* In4SnSb2Se in Aem2: WC near-Fermi-level density of states (DOS, window half-width ≈ 0.4 eV) 0.115 states/eV per atom
* ordered Cd0.5Zn0.5Te in R3m, (0001) biaxial strain, ε = -3%: GW (G0W0@PBE) theoretical smallest direct gap 1.616 eV
* TaV2C2 (tantalum vanadium carbide) in R-3m, (11-20) plane strained biaxially by +1.6%, remaining dimensions unchanged: r²SCAN near-Fermi-level density of states (DOS, window half-width ≈ 0.2 eV) 0.530 states/eV per atom, strain energy 10.43 meV per atom, avg. in-plane stress (+ = tension) 9.155 GPa
* Au2HgSiSe4 in Pmn21: GGA-PBEsol median optical excitation energy 3.382 eV
* Nb-Pt-Al compound Nb2PtAl3 in R-3m: r²SCAN density 8.168 g cm⁻³, avg. NN distance rNN 2.647 angstrom, lattice constant a 5.179 angstrom, unit-cell parameter c 12.13 angstrom, ⟨d⟩ from the Nb site to its 16 NNs 3.026 angstrom
* FeCo2Rh in I-4m2: GGA-PBEsol (remark: without LO-TO splitting) highest Γ-point phonon frequency 266 cm^-1
* ordered Cd0.5Hg0.5GeP1.5As0.5 in P1, cell parameters taken from ZnHgGe2P3As: GGA-PBEsol theoretical smallest direct gap 0.530 eV
* In3B2P5 in P4/mmm: WC near-Fermi-level density of states (DOS, window half-width ≈ 0.2 eV) 0.354 states/eV per atom
* PdAgBr6 (palladium silver bromide) in C2/m, (001) biaxial strain, ε = +1.5%: rev-vdW-DF2 volume per atom 28.9 A^3/atom
* ordered PtSSe0.5Te0.5 in P1, Cm-ordered, unlike-pair fraction 46%: r2SCAN+rVV10 near-Fermi-level density of states (DOS, window half-width ≈ 0.4 eV) 0.255 states/eV per atom
* montroydite (mercury oxide) in Pnma, (010) biaxial strain, ε = -0.8%: LMBJ average electron effective mass 1.27 mₑ
* C6H6Se6 in P21/c, cell parameters taken from C6H6S6: HSE06+D3(BJ) theoretical smallest direct gap 2.565 eV, harmonic average of the effective mass of holes over crystal directions 1.357 mₑ
* Ta2NbRe4 in C2/m: r²SCAN θD^el 379.4 K
* Zr-Ni-Ga compound Zr4NiGa in P4/mcc, under 6 GPa pressure: r²SCAN volume per atom 18.5 A^3/atom
* Ni3In in Pm-3m, +5.4% shear strain between [110] and [001]: HSE total magnetic moment per atom 0.35 Bohr magnetons per atom
* Ca2MnZnO2SeS in P3m1: HSE density 3.822 g cm⁻³, avg. NN distance rNN 2.159 angstrom, lattice constant a 3.828 angstrom, unit-cell parameter c 23.52 angstrom, ⟨d⟩ from the Ca site to its 3 NNs 2.322 angstrom